MgAgAu2Zn2 (space group P-3m1) / r2SCAN / Ag 4d PDOS at EF (states/eV/Ag atom): 0.036 / Au 5d PDOS at EF (states/eV/Au atom): 0.046 / Zn 3d PDOS at EF (states/eV/Zn atom): 0.005
Sc3Ni2Sn4 (space group C2/m) / r2SCAN / Sc 3d PDOS at EF (states/eV/Sc atom): 0.69 / Ni 3d PDOS at EF (states/eV/Ni atom): 0.63 / Sn 5s PDOS at EF (states/eV/Sn atom): 0.016 / Sn 5p PDOS at EF (states/eV/Sn atom): 0.24
Ba2PdPt3Ge4 (space group P-4m2) / r2SCAN / Ba 5d PDOS at EF (states/eV/Ba atom): 0.46 / Pd 4d PDOS at EF (states/eV/Pd atom): 0.30 / Pt 5d PDOS at EF (states/eV/Pt atom): 0.30 / Ge 4s PDOS at EF (states/eV/Ge atom): 0.047 / Ge 4p PDOS at EF (states/eV/Ge atom): 0.54
La3Ag3Al (space group C2/m) / r2SCAN / La 5d PDOS at EF (states/eV/La atom): 1.34 / La 4f PDOS at EF (states/eV/La atom): 0.13 / Ag 4d PDOS at EF (states/eV/Ag atom): 0.065 / Al 3p PDOS at EF (states/eV/Al atom): 1.07
La2Pd6Sb3 (space group P-62m) / r2SCAN / La 5d PDOS at EF (states/eV/La atom): 0.46 / La 4f PDOS at EF (states/eV/La atom): 0.058 / Pd 4d PDOS at EF (states/eV/Pd atom): 0.22 / Sb 5s PDOS at EF (states/eV/Sb atom): 0.025 / Sb 5p PDOS at EF (states/eV/Sb atom): 0.30
Co8FeS8 (space group Fm-3m) / r2SCAN / Co 3d PDOS at EF (states/eV/Co atom): 0.57 / Fe 3d PDOS at EF (states/eV/Fe atom): 0.072 / S 3p PDOS at EF (states/eV/S atom): 0.095
ScCu8In3 (space group R3m) / r2SCAN / Sc 3d PDOS at EF (states/eV/Sc atom): 0.29 / Cu 3d PDOS at EF (states/eV/Cu atom): 0.059 / In 5s PDOS at EF (states/eV/In atom): 0.045 / In 5p PDOS at EF (states/eV/In atom): 0.24
SrMg16Al12 (space group R3m) / r2SCAN / Sr 4d PDOS at EF (states/eV/Sr atom): 0.55 / Al 3p PDOS at EF (states/eV/Al atom): 0.29
Nb3Al3C (space group Fd-3m) / r2SCAN / Nb 4d PDOS at EF (states/eV/Nb atom): 0.70 / Al 3p PDOS at EF (states/eV/Al atom): 0.10 / C 2p PDOS at EF (states/eV/C atom): 0.13
Mn3Ir (space group Pmmn) / r2SCAN / Mn 3d PDOS at EF (states/eV/Mn atom): 0.39 / Ir 5d PDOS at EF (states/eV/Ir atom): 0.35
Cu5In (space group C2/m) / r2SCAN / Cu 3d PDOS at EF (states/eV/Cu atom): 0.094 / In 5s PDOS at EF (states/eV/In atom): 0.097 / In 5p PDOS at EF (states/eV/In atom): 0.45
Pr5Si3 (space group I4/mcm) / r2SCAN / Pr 5d PDOS at EF (states/eV/Pr atom): 0.81 / Si 3p PDOS at EF (states/eV/Si atom): 0.15
La2Ir4SnGe3 (space group P-4m2) / r2SCAN / La 5d PDOS at EF (states/eV/La atom): 0.55 / La 4f PDOS at EF (states/eV/La atom): 0.075 / Ir 5d PDOS at EF (states/eV/Ir atom): 0.41 / Sn 5s PDOS at EF (states/eV/Sn atom): 0.032 / Sn 5p PDOS at EF (states/eV/Sn atom): 0.39 / Ge 4s PDOS at EF (states/eV/Ge atom): 0.042
GaW4S8 (space group F-43m) / r2SCAN / Ga 4s PDOS at EF (states/eV/Ga atom): 0.010 / Ga 4p PDOS at EF (states/eV/Ga atom): 0.061 / W 5d PDOS at EF (states/eV/W atom): 1.61 / S 3p PDOS at EF (states/eV/S atom): 0.15
SrPdSi (space group P2_13) / r2SCAN / Sr 4d PDOS at EF (states/eV/Sr atom): 0.18 / Pd 4d PDOS at EF (states/eV/Pd atom): 0.087 / Si 3p PDOS at EF (states/eV/Si atom): 0.26
SrAgIn4 (space group Cmcm) / r2SCAN / Sr 4d PDOS at EF (states/eV/Sr atom): 0.30 / Ag 4d PDOS at EF (states/eV/Ag atom): 0.046 / In 5s PDOS at EF (states/eV/In atom): 0.084 / In 5p PDOS at EF (states/eV/In atom): 0.26